Dy2O3 (space group Ia-3), interstitial Fe, in the growth that favours it most, with chemical potentials relative to the elements of 0 eV for Fe by r2SCAN with HSE06 band edges (remark: a lower state may be missing; the guest's 4f shell is frozen; not checked against measurements) => charge-state +2 formation energy (EF at the VB maximum) -3.05 eV, charge-state +1 formation energy (EF at the VB maximum) -0.19 eV, charge-state 0 formation energy (EF at the VB maximum) 4.33 eV, charge-state -1 formation energy (EF at the VB maximum) 9.57 eV, charge-state -2 formation energy (EF at the VB maximum) 15.22 eV, formation energy ΔEf with the Fermi level at the center of the bandgap 2.40 eV
H₂* → 2 H* on Cl-precovered Ru(0001) (6.9 Cl/nm²), 1.02 nm² surface supercell by harmonic transition-state theory on r2SCAN+rVV10//rev-vdW-DF2 (remark: the same calculation in rev-vdW-DF2 missed its lab check on clean surfaces' barriers; any barrier to entering the layer is left out) => log10 of the probability of reaction per impinging gas molecule at 300 °C, provided the layer does not block it -0.6
Mn substituting on the Mo site at the (211) twin interface in C11b-type MoSi₂, 1 solute atom per 0.85 nm² by GGA-PBEsol (remark: not checked against measurements) => ΔW_sep per solute atom (Rice-Wang), solute at the most stable site of either fracture surface, negative for embrittlement -0.66 eV
non-crystalline InGaZnO₄ formed by cooling at 3 kelvin per picosecond, O atom (bonded to 1 In, 1 Ga and 1 Zn; 2.49 Å from the defect) at interstitial H (charge -1; as H on metal; nearest metals In at 1.8 Å, Zn at 2.5 Å, Ga at 2.9 Å, In at 3.1 Å and Ga at 3.1 Å) by r²SCAN (remark: such values missed their lab check; a learned potential made the glass; usually not the lowest form at this charge; includes a lasting rearrangement of the glass) => C_Q (e²qQ/h) of ¹⁷O 4.69 MHz, quadrupole asymmetry parameter η 0.40
surface reaction SiH₃CH₃_ad → SiH₂CH₃_ad + H_ad on Si-terminated NbSi₂(101̄2) in the presence of 16.3 coadsorbed F per nm², 1.53 nm² surface supercell by r2SCAN+rVV10//rev-vdW-DF2 (remark: the same calculation in rev-vdW-DF2 missed its lab check on clean surfaces' barriers; the layer has a lower arrangement that the search missed; the surface itself rearranges; the layer rearranges into a higher form than its reference, and a lower one may exist; may include a further rebuilding of the surface) => apparent activation energy relative to the gas-phase reactant 1.24 eV
gas-phase reaction between RuOF₄ and N₂H₄ yielding the addition product Ru(NH₂NH)(OH)F₄ by ωB97X-D3(BJ) (remark: spin-contaminated) => entropy of activation at 298 K with respect to the free reactants (singlet channel, 1 bar standard state) -136.9 J/(mol K), ΔE_ZPE (singlet TS minus separated reactants) -6.6 kJ/mol
insertion reaction WF₆ + SiHCl → W(SiHClF)F₅ in the gas phase by ωB97M-V//ωB97X-D3(BJ) (remark: this method missed its lab check on transition metals' reaction enthalpies) => enthalpy of reaction at 298 K -157.1 kJ/mol, ΔG of reaction at 100 °C and 1 bar -103.2 kJ/mol, ΔG of reaction at 200 °C and 1 bar -87.7 kJ/mol, ΔG of reaction at 300 °C and 1 bar -72.1 kJ/mol, ΔG of reaction at 400 °C and 1 bar -56.6 kJ/mol
α-cristobalite SiO₂(101) surface with 2.4 OSi(CH3)3 and 2.4 OH groups per nm², C atom (in a molecule with no bond to the surface; bonded to H and 2 C; one of 5 alike) of intact adsorbed SiPh(OMe)3, coverage 0.61 × 10¹⁴ cm⁻² by PBEsol ΔSCF on r2SCAN+rVV10 geometries (remark: its lab check passed, but had no case like this; one of several forms of this termination) => BE(C 1s) relative to E_vac of the surface prior to adsorption (single-line experimental calibration) 290.03 eV
monoclinic ZrO2 (space group P21/c), Cl on O's site next to F on O's site, charge -1, spin 1/2, on the O site with 3 Zr at a mean 2.09 Å and the O site with 3 Zr at a mean 2.09 Å, about C1 symmetry, nucleus: Zr with 6 O at 2.09 to 2.37 Å and 1 Cl at 2.49 Å, with the most spin by HSE (remark: not checked against measurements; this charge is never the stable one) => e²qQ/h (⁹¹Zr) -19.2 MHz, η 0.28
3C-silicon carbide, silicon-site copper, 1 × 10^20 defects per cm^3, each with charge -1 and 2 unpaired electrons, no phonon scattering by free carriers by HSE06 (partly with r2SCAN force constants) + T-matrix and Boltzmann transport (remark: the same calculation in r2SCAN missed its lab check on dopants that give free carriers; the defect's scattering is probably a little low; leaves out scattering by the defect's spin or reorientation; may not be converged in the phonon mesh; rough, as its electronic state depends on the k-points) => lattice thermal conductivity κL at room temperature for a boundary mean free path of 20 nm 28.4 W/(m K), lattice thermal conductivity κL at room temperature for a boundary mean free path of 100 nm 56.0 W/(m K), lattice thermal conductivity κL at room temperature for a boundary mean free path of 1000 nm 79.4 W/(m K)
isolated V adatom on Rh(110) by transition-state theory on r2SCAN+rVV10 with PBEsol's prefactor (remark: this method missed its lab check on barriers; the adatom is metastable, as it's lower once it enters or rearranges the surface; functionals disagree on its spin; the slab's magnetism may be an artefact) => surface-diffusion hop rate per path, second-lowest-barrier direction, 25 °C 3.1e-09 s⁻¹, surface-diffusion hop rate per path, second-lowest-barrier direction, 100 °C 4.3e-05 s⁻¹, surface-diffusion hop rate per path, second-lowest-barrier direction, 250 °C 2.3 s⁻¹, surface-diffusion hop rate per path, second-lowest-barrier direction, 400 °C 950 s⁻¹
(CH3)2NNH2 adsorbed on Mo(110) precovered with 2.3 (Cp) per nm², 1.75 nm² cell by rev-vdW-DF2 => Bader charge on the adsorbate (net) 0.01 e, work function change upon adsorption, ΔΦ -0.32 eV, highest harmonic vibrational frequency of the adsorbate 3256 1/cm
monoclinic hafnia, hafnium-site rhodium, charge +1, spin 1, about C1 symmetry, nucleus: Rh with 6 O at 1.84 to 2.14 Å, part of the defect and with the most spin by HSE (remark: transition-metal guests' couplings missed their lab check; the orbital term is left out, and may be large) => smallest-magnitude principal value of the ¹⁰³Rh hyperfine tensor 16.4 MHz, ¹⁰³Rh principal hyperfine coupling of intermediate magnitude 47.4 MHz, largest-magnitude principal value of the ¹⁰³Rh hyperfine tensor 50.6 MHz, core-polarisation contribution to A_iso(Rh-103) 12.5 MHz
extra Sn atom in PSG with P:Si = 1:8, total charge +3, EF halfway between the band edges, sample mean over cells with the metal at each cell's lowest-energy site by DD-PBE0 on r2SCAN geometries (remark: not checked against measurements; the glass is a bond-switching model; charge or spin leaves the guest in some cells) => dissolution energy with respect to a free Sn atom 1.68 eV
a-InZnO (In:Zn = 1:2), Zn atom (bonded to 4 O; 3.31 Å from the defect) at interstitial H (charge -1; as H on metal; nearest metals Zn at 1.6 Å, In at 1.8 Å, Zn at 2.3 Å, Zn at 3.3 Å and In at 3.4 Å) by r²SCAN (remark: such values missed their lab check; a learned potential made the glass; usually not the lowest form at this charge) => QCC C_Q for Zn-67 17.4 MHz, quadrupole asymmetry parameter η 0.54
reaction Hf(NH₂)Br* + H* → Hf(NH₂)* + HBr* on the Hf/N-terminated HfN(100) surface by r2SCAN+rVV10//rev-vdW-DF2 (remark: the same calculation in rev-vdW-DF2 missed its lab check; freeing the products takes more than this barrier; the path's real top is probably higher; probably too high; only an estimate, as no saddle converged; a reactant or product has no intact minimum) => Ea relative to separately adsorbed reactants 3.75 eV